According to r²SCAN+rVV10, PdNi2Tl (P4/mmm) has a ΔH_f of 0.11 eV/atom.
At the PET-OMat-S (machine-learned potential) level, In4GaAsSb4 (R3m) shows a ΔH_f of -0.12 eV/atom.
Experiment gives SrBr2 (P4/n) a formation enthalpy of -171.7 kcal/mol (298 K). At the WC level, SrBr2 (Pnma) (remark: doubtful: it includes the strain energy of another functional's geometry) shows a ΔH_f of -2.28 eV/atom.
According to HSE06, Y3Au2Zn (P4/mmm) (remark: doubtful: it includes the strain energy of another functional's geometry) has a ΔH_f of -0.73 eV/atom.
At the r2SCAN level, BiSeO (I4/mmm) shows a ΔH_f of -0.85 eV/atom.
According to rSCAN, Sr8SbAs3 (Amm2) (remark: doubtful: it includes the strain energy of another functional's geometry) has a ΔH_f of -1.02 eV/atom.
At the MS-PBEl level, Ca3SnPb2Se6 (C2/m) shows a ΔH_f of -1.26 eV/atom.
At the r2SCAN level, ZnCdAl2Ga2O8 (C2/m) shows a ΔH_f of -2.22 eV/atom.
According to PBEsol, Cs2RbWF6 (Fm-3m) has a ΔH_f of -2.35 eV/atom.
According to vdW-DF-cx, PbTiF6 (Fm-3m) has a ΔH_f of -3.13 eV/atom.
At the WC level, Hf4SiP (I422) shows a ΔH_f of -0.93 eV/atom.
At the MACE-MPA-0 (machine-learned potential) level, CaPbSe2 (P4/mmm) shows a ΔH_f of -1.30 eV/atom.
According to PBEsol, CsMgBeBr5 (P1) has a ΔH_f of -1.52 eV/atom.
According to MACE-MPA-0 (machine-learned potential), Hf3Zn2In (P4/mmm) has a ΔH_f of -0.17 eV/atom.
At the PET-OMAD-S+D3(BJ) (machine-learned potential) level, GaAl2P2As (Imm2) shows a ΔH_f of -0.42 eV/atom.
According to RPA@r²SCAN, ZnSbAs (P3m1) has a ΔH_f of 0.08 eV/atom.